- orthorhombic CsRb2As (Pmmn): HSE06 theoretical bandgap 1.22 eV
- tetragonal CuZn2AlTe4 (I-42m): HSE06 theoretical bandgap 2.19 eV